Computed values

monoclinic Cu2SSe3SiZn [Cm, monoclinic] | r2SCAN+rVV10 | net spin moment: 0.0 μ_B/atom
orthorhombic GeNi3S [Pmc21, orthorhombic] | DFT-r2SCAN | net spin moment: 0.0 μ_B/atom
cubic MnPb31Se32 [Pm-3m, cubic] | r2SCAN+rVV10 | net spin moment: 0.0 μ_B/atom
rhombohedral O6Y3Zr [R-3, rhombohedral] | DFT-r2SCAN | net spin moment: 0.0 μ_B/atom